Computed values

Mo3S2SeTe3 (Cm) by r2SCAN+D3(BJ) => minimum distance from Mo to its nearest neighbors 2.395 Å, largest Mo–ligand distance in the first coordination shell 2.736 Å
Mo3WO12 (Cm) by r2SCAN => minimum distance from Mo to its nearest neighbors 1.723 Å, largest Mo–ligand distance in the first coordination shell 1.789 Å